Calculated properties

Task: estimate the r²SCAN+rVV10 result for Eu1 Mg5 Sb4 (P-3m1, No. 164).
Answer: net magnetic moment μ 0.7 μB per atom

Q: What does r2SCAN meta-GGA give for Cu1 Mn1 Se2 Tl1 (I-4m2, No. 119)?
A: The net magnetic moment μ is 0.0 μB per atom.